| compound | system | method | remark | ΔH_soln (at solute saturation) [eV] | ΔV on adding the solute [Å³ per solute atom] |
|---|---|---|---|---|---|
| Td-TaIrTe4 | aluminum dissolved at low concentration | r²SCAN+rVV10 | it replaces Ta | 0.78 | 6.7 |